Computed values

HfSiO4 (I4_1/amd, no. 141), Ti–F defect pair (TiHf–FO), charge +1, atom: F with 1 Si at 1.66 Å and 1 Hf at 2.22 Å, part of the defect by HSE06 ΔSCF on r²SCAN geometries (remark: such values missed their lab check, which had only other elements) → F 1s core-level binding energy shift relative to substitutional F on the O site in charge state +1 -0.24 eV
GaN(0001) with 75% NH2 and 25% NH3 on the top-layer Ga sites, F atom (in C5HF6O2, which has no bond to the surface; bonded to C; one of 6 alike) of reacted hexafluoroacetylacetone (enol) (split into C5HF6O2 (with no bond to the surface) and H (on N)), coverage 0.95 per nm² by HSE06 ΔSCF on r²SCAN+rVV10 geometries (remark: not checked against measurements; the slab has an unscreened polarization field; other products may be lower) → F 1s binding energy shift with respect to F bonded to C in Hhfac vapor, average of 6 like atoms -2.40 eV
bare TiN(100) surface, F atom (bonded to Ti of the surface) of reacted CF (split into C (on N and Ti) and F (on Ti)), coverage 0.86 per nm² by r²SCAN ΔSCF on r²SCAN+rVV10 geometries (remark: not checked against measurements; other products may be lower) → ΔBE(F 1s) vs. F bonded to H in HF(g) (adsorbate-free surface work function Φ added) -7.62 eV, F 1s BE shift, initial-state part (adsorbate-free surface WF added, reference: F bonded to H in gas-phase HF) -2.54 eV, electronic relaxation part of the work-function-corrected fluorine 1s XPS shift vs. F attached to H in HF vapour (Φ of the adsorbate-free surface added) -5.08 eV
wurtzite BeO (P63mc), F on O's site next to F on O's site, charge 0, atom: F with 3 Be at 1.53 to 1.85 Å, part of the defect by r²SCAN ΔSCF (remark: such values missed their lab check, which had only other elements) → F 1s core-level binding energy shift relative to substitutional F on the O site in charge state +1 -2.40 eV, initial-state term of ΔEB(F 1s) (reference: F on the O site, defect charge +1) -2.51 eV, final-state relaxation contribution to the F 1s BE shift (reference: F on the O sublattice at charge +1) 0.11 eV
pristine bixbyite-type Y2O3(111), F atom (in C5HF6O2; bonded to C; one of 5 alike) of reacted hexafluoroacetylacetone (enol) (split into C5HF6O2 (on Y) and H (on O)), coverage 0.52 per nm² by r²SCAN ΔSCF on r²SCAN+rVV10 geometries (remark: not checked against measurements; other products may be lower) → core-level F 1s binding-energy shift (relative to F bonded to C in gaseous Hhfac, a weighted mean over 6 such atoms) -0.33 eV, initial-state part of the F 1s shift (relative to F bonded to C in gaseous Hhfac, a weighted mean over 6 such atoms) 0.52 eV, final-state (screening) part of the F 1s shift (relative to F bonded to C in gaseous Hhfac, a weighted mean over 6 such atoms) -0.85 eV
ZrSiO4 (I4_1/amd, no. 141), La–F defect pair (LaZr–FO), charge 0, atom: F with 1 Si at 1.65 Å, 1 La at 2.41 Å and 1 Zr at 2.46 Å, part of the defect by r²SCAN ΔSCF (remark: such values missed their lab check, which had only other elements) → F 1s core-level binding energy shift relative to substitutional F on the O site in charge state +1 -0.33 eV, initial-state term of ΔEB(F 1s) (reference: F on the O site, defect charge +1) -0.42 eV, final-state relaxation contribution to the F 1s BE shift (reference: F on the O sublattice at charge +1) 0.09 eV
monoclinic Ga2O3, Li–F defect pair (LiGa–FO), charge -1, on the O site with 3 Ga at 1.84 to 1.94 Å and the Ga site with 4 O at 1.84 to 1.87 Å, atom: F with 1 Li at 1.98 Å, 2 Ga at 2.01 Å and 1 O at 2.56 Å, part of the defect by HSE06 ΔSCF on r²SCAN geometries (remark: such values missed their lab check, which had only other elements) → F 1s core-level binding energy shift relative to substitutional F on the O site in charge state +1 -1.42 eV
pristine iridium (111) substrate, F atom (bonded to Ir of the surface; one of 3 alike) of reacted ClF3 (split into Cl (on Ir) and 3 × F (on Ir)), coverage 0.98 per nm² by r²SCAN ΔSCF on r²SCAN+rVV10 geometries (remark: not checked against measurements; other products may be lower) → ΔEB(F 1s) + Φ(adsorbate-free surface), relative to the average over 3 F bonded to Cl in gaseous ClF3 -5.82 eV, initial-state part of the F 1s shift (relative to F bonded to Cl in gaseous ClF3, a mean over 3 such atoms, after adding the adsorbate-free surface's work function) -2.44 eV, final-state (screening) part of the F 1s shift (relative to F bonded to Cl in gaseous ClF3, a mean over 3 such atoms, after adding the adsorbate-free surface's work function) -3.38 eV